According to DFT-PBEsol, the (100) surface of Nb2MnSi2 (P4/mbm) (9.5 Å film) (remark: not the ground state; doubtful) has a net magnetic moment μ of 0.36 μ_B/atom.
According to N12, an atomically thin sheet of AlB<sub>2</sub>N<sub>3</sub> (P6<sub>3</sub>/mcm) (1 layer) (remark: doubtful: it includes the strain energy of another functional's geometry) has a formation enthalpy of -1.03 eV/atom.
According to DFT-PBEsol, the (100) surface plane of Nb<sub>2</sub>CuSi<sub>2</sub> (Immm) (12.8 Å film) has a theoretical bandgap of 0.00 eV.
According to SCAN+rVV10, rock-salt AmP (remark: doubtful: it includes the strain energy of another functional's geometry) has a formation enthalpy of -1.36 eV/atom.
At the DFT-PBEsol level, a neutral As-on-S antisite in USAs (P4/nmm) (24-atom cell, from the pure elements) shows a ΔE<sub>f</sub> of 1.61 eV.
At the hybrid DFT (HSE06) level, a neutral vacancy on the gallium sublattice in AgGaTe<sub>2</sub> (R3m) (28-atom cell, from the pure elements) (remark: doubtful: it includes the strain energy of another functional's geometry) shows a ΔE<sub>f</sub> of 1.51 eV.
At the r²SCAN+D3(BJ) level, boron substituting for carbon in K<sub>2</sub>MgC<sub>2</sub>O<sub>6</sub> (R-3m) (1 in 8) shows a ΔE<sub>sub</sub> of -0.82 eV.
At the hybrid DFT (HSE06) level, strontium substituting for cesium in CsNa<sub>2</sub>P (Pmmn) (1 in 8) shows a theoretical widest DOS gap near the Fermi level E<sub>F</sub> of 0.682 eV and a theoretical electronic gap between occupied and empty levels of 0.000 eV.
According to DFT (r2SCAN), In8Ga (I4/mmm) has a formation enthalpy of 0.03 eV/atom.
At the GAM level, phosphorus substituting for oxygen (next to 4 Lu) in pyrochlore iridate Lu<sub>2</sub>Ir<sub>2</sub>O<sub>7</sub> (1 in 28) shows an electronic DOS in a window of about ±0.4 eV centered on the Fermi energy of 0.492 states/eV per atom.
According to hybrid DFT (HSE06), cesium substituting for barium in BaTiO<sub>3</sub> (P2<sub>1</sub>/m) (1 in 6) has a lattice parameter a of 5.766 Å, a b-axis length of 5.281 Å, a c lattice constant of 6.875 Å, an avg. dopant–NN distance (5 neighbors) of 3.011 Å and a ΔV<sub>atom</sub>/V<sub>atom</sub> of 2.583 %.
According to DFT-PBEsol, ZrTi4Co (P4/mmm) has a wavenumber of the lowest-lying optical phonon at the Brillouin zone centre (negative if imaginary) of 88.43 1/cm.
At the r²SCAN+rVV10 level, arsenic substituting for bismuth in BiInMn<sub>2</sub>O<sub>6</sub> (R3) (1 in 4) shows a theoretical electronic gap between occupied and empty levels of 0.093 eV.
According to DFT (LDA), cadmium substituting for gallium (site 2 of 4) in In<sub>4</sub>Ga<sub>4</sub>N<sub>7</sub>As (Pm) (25% Cd) has an electronic DOS in a window of about ±0.4 eV centered on the Fermi energy of 0.107 states/eV per atom.
At the DFT (r2SCAN) level, MoRu3 (Cmcm) shows a cell volume per atom of 14.0 Å³/atom.
At the rMS-RPBEl level, Zr substituting for Ta in ScTaRuIr (F-43m) (1 in 8) (remark: doubtful: it includes the strain energy of another functional's geometry) shows a ΔE<sub>sub</sub> of -0.94 eV.
According to r²SCAN+D3(BJ), a neutral hafnium-on-titanium antisite in HfTiS<sub>2</sub>Se<sub>2</sub> (C2/m) (36-atom cell) has a theoretical widest DOS gap near the Fermi level E<sub>F</sub> of 0.211 eV and a theoretical electronic gap between occupied and empty levels of 0.211 eV.
According to DFT-PBEsol, Zr<sub>6</sub>MoWN<sub>12</sub> (Cm) (remark: doubtful) has a reciprocal of the direction-averaged inverse hole effective mass of 1.700 m_0.
At the DFT-PBEsol level, a neutral N interstitial in Zr5Si2As (Fmmm) (32-atom cell) shows an electronic DOS in a window of about ±0.4 eV centered on the Fermi energy of 0.702 states/eV per atom.
According to hybrid DFT (HSE06), Al<sub>16</sub>P<sub>10</sub>SiAs<sub>5</sub> (P1) (close pair) (remark: doubtful) has a theoretical widest DOS gap near the Fermi level E<sub>F</sub> of 1.262 eV.
According to optB88-vdW, RbTlIn<sub>2</sub>Cl<sub>4</sub> (P2/m) has an isotropic shear modulus μ (Hill approximation) of 7.21 GPa, a polycrystalline Young's modulus (Hill) of 19.41 GPa, a ν<sub>H</sub> of 0.347, a v<sub>L</sub> (polycrystal) of 2.751 km s⁻¹, a speed of sound (shear waves, polycrystal) of 1.331 km s⁻¹ and a Debye temperature from elastic constants of 137.8 K.
According to HSE03, the (100) surface plane of Pd<sub>4</sub>Au<sub>2</sub>Cu<sub>5</sub> (C2/m) (12.8 Å film) (remark: doubtful) has an electronic DOS in a window of about ±0.2 eV centered on the Fermi energy of 0.264 states/eV per atom.
According to hybrid DFT (HSE06), Au substituting for Pd (13-fold site) in Pd8SnAs2 (P-1) (1 in 24) (remark: doubtful: it includes the strain energy of another functional's geometry) has a ΔE<sub>sub</sub> of 0.62 eV.
At the DFT (r2SCAN) level, the (11-20) surface plane of BaIrSbO<sub>6</sub> (P312) (5.3 Å film) shows an average nearest-neighbor distance ⟨d<sub>NN</sub>⟩ of 1.943 Å, a vertical distance between the film's topmost and bottommost nuclei of 5.088 Å and a shortest interatomic distance of 1.785 Å.